First-principles data

When Fe2CoAl2Ga2 [Cmm2] (2/2 SL) is calculated with r²SCAN, the mean nearest-neighbour (NN) distance of gallium for a coordination number of 6 is 2.438 Å.